W2TaB6 (R-3m) by DFT-PBEsol → density of states within about 0.4 eV of the Fermi energy 0.327 states/eV per atom, G_Hill 151.1 GPa, Young's modulus (Voigt–Reuss–Hill average) 392.3 GPa, Γ-point frequency of the computational cell's topmost phonon branch 897.7 cm⁻¹, alloy formation enthalpy from the P6/mmm parent compounds TaB2 and WB2 -12.77 meV atom⁻¹, Poisson's ratio (Voigt–Reuss–Hill average) 0.298
NiSrGe3 (I4mm), Ni-site Fe, 1 out of 5 by vdW-DF-cx → density of states within about 0.4 eV of the Fermi energy 0.381 states/eV per atom
Co2RuMgC (P4/mmm), neutral missing Mg atom, 30 atoms/cell by DFT-PBEsol → density of states within about 0.4 eV of the Fermi energy 1.003 states/eV per atom, spin polarization near E_F -46.08 %, M_tot per cell 12.95 Bohr magnetons, highest spin magnetic moment among all atomic sites 1.004 Bohr magnetons
Y5Pd2Ag (Fmmm), neutral Y vacancy (3-fold site), 32-atom cell by optB88-vdW → density of states within about 0.4 eV of the Fermi energy 1.142 states/eV per atom
InV4C2Sb (P-6m2), vanadium-site Zr (site 2 of 2), 1 out of 16 by r2SCAN+SOC → density of states within about 0.4 eV of the Fermi energy 0.703 states/eV per atom
Mn6BGe2 (P-62m), neutral missing Mn atom (14-fold site), 27 atoms/cell by v2-sregTM → density of states within about 0.4 eV of the Fermi energy 0.766 states/eV per atom, spin polarization near E_F -9.58 %, M_tot per cell 48.34 Bohr magnetons, highest spin magnetic moment among all atomic sites 3.140 Bohr magnetons
Sn2NbS3Se3 (P3m1), Se-site As (site 1 of 3), 1 out of 12 by vdW-DF2 → density of states within about 0.4 eV of the Fermi energy 0.341 states/eV per atom
PtZr2Mg (P4mm), neutral missing Zr atom (13-fold site), 32 atoms/cell by vdW-DF3-opt2 → density of states within about 0.4 eV of the Fermi energy 0.661 states/eV per atom
W6Ta5Hf (C2/m) by mBEEF → density of states within about 0.4 eV of the Fermi energy 0.876 states/eV per atom
RhNb (P4/mmm), Rh-site Sb, 1 out of 16 by DFT (r2SCAN) → density of states within about 0.4 eV of the Fermi energy 0.759 states/eV per atom
PdY (P2_1/m) by MS0 → density of states within about 0.4 eV of the Fermi energy 0.630 states/eV per atom
In6Ir (P4/mmm), Ir-site Cu, 1 out of 4 by DFT-PBEsol → density of states within about 0.4 eV of the Fermi energy 0.470 states/eV per atom
Mo3W5Ta (P-1), Ta-site Hf, 1 out of 4 by HISS → density of states within about 0.4 eV of the Fermi energy 0.311 states/eV per atom
ZnRhCa (C2/m), Zn-site Ag, 1 out of 12 by hybrid DFT (HSE06) → density of states within about 0.4 eV of the Fermi energy 0.376 states/eV per atom
Bi4Au2Rh (C2/m), neutral Rh antisite on the Au site (next to 2 Au and 6 Bi), 28 atoms/cell by optB88-vdW → density of states within about 0.4 eV of the Fermi energy 0.495 states/eV per atom
Cu4Y3Si2 (C2/m), neutral missing Y atom (site 1 of 2), 27 atoms/cell by hybrid DFT (HSE06) → density of states within about 0.4 eV of the Fermi energy 0.329 states/eV per atom